1. cobalt aluminide (Pm-3m, cubic), unsupported Ø 2.11 nm nanowire with [100] axial orientation, made, 88 atoms per repeat, as Al44Co44: PBEsol (remark: another spin state competes) electronic density of states at the Fermi energy, N(E$_F$) 0.552 states/(eV atom)
2. tantalum nitride (Fm-3m, cubic), unsupported Ø 0.74 nm nanowire with [100] axial orientation, made, 18 atoms per repeat, as Ta9N9: r²SCAN electronic density of states at the Fermi energy, N(E$_F$) 0.216 states/(eV atom)